## CaInCl₃ [#63], Pb dopant on an In site, 1 in 6
r2SCAN+rVV10 results
lattice constant a: 3.999 Å
lattice constant b: 13.39 Å
lattice constant c: 10.36 Å
change in volume per atom: 0.437 %